{"compound": "Mg6SeSTe4", "space_group": "P3, trigonal", "method": "SevenNet-l3i5 (machine-learned potential)", "remark": "without LO-TO splitting", "highest Γ-point phonon frequency [cm-1]": 305}
{"compound": "Cd4CuGaO6", "space_group": "P2/m, monoclinic", "method": "SevenNet-l3i5 (machine-learned potential)", "remark": "without LO-TO splitting", "highest Γ-point phonon frequency [cm-1]": 540}
{"compound": "YMoSi", "space_group": "P4/nmm, tetragonal", "method": "SevenNet-0 (machine-learned potential)", "remark": "without LO-TO splitting", "highest Γ-point phonon frequency [cm-1]": 269}
{"compound": "ordered YSc0.5Al0.5N2", "space_group": "R3m, rhombohedral", "method": "GGA-PBEsol", "remark": "without LO-TO splitting", "highest Γ-point phonon frequency [cm-1]": 637}
{"compound": "AgSbSeTe", "space_group": "P3m1, trigonal", "system": "-2% isotropic strain within the (0001) plane", "method": "MACE-MPA-0 (machine-learned potential)", "remark": "without LO-TO splitting", "highest Γ-point phonon frequency [cm-1]": 143}
{"compound": "Ca2In2O5", "space_group": "Pmm2, orthorhombic", "method": "SevenNet-l3i5 (machine-learned potential)", "remark": "without LO-TO splitting", "highest Γ-point phonon frequency [cm-1]": 676}
{"compound": "alpha-sodium aluminum dioxide", "space_group": "R-3m, rhombohedral", "system": "-1% uniaxial strain parallel to [1-100]", "method": "GGA-PBE", "remark": "without LO-TO splitting", "highest Γ-point phonon frequency [cm-1]": 656}
{"compound": "Cs2PdF6", "space_group": "Fm-3m, cubic", "method": "GGA-PBEsol", "remark": "without LO-TO splitting", "highest Γ-point phonon frequency [cm-1]": 582}
{"compound": "W4Ti", "space_group": "R-3m, rhombohedral", "method": "PET-OMat-S (machine-learned potential)", "remark": "without LO-TO splitting", "highest Γ-point phonon frequency [cm-1]": 277}
{"compound": "Hf2PtCu", "space_group": "P4/mmm", "method": "SevenNet-l3i5 (machine-learned potential)", "remark": "without LO-TO splitting", "highest Γ-point phonon frequency [cm-1]": 154}
{"compound": "BaCl2 (barium dichloride)", "space_group": "Pnma, orthorhombic", "method": "GGA-PBEsol", "remark": "without LO-TO splitting", "highest Γ-point phonon frequency [cm-1]": 205}
{"compound": "Cs3La3Si2Cl4", "space_group": "Cc", "method": "PET-OMat-S+D3(BJ) (machine-learned potential)", "remark": "without LO-TO splitting", "highest Γ-point phonon frequency [cm-1]": 304}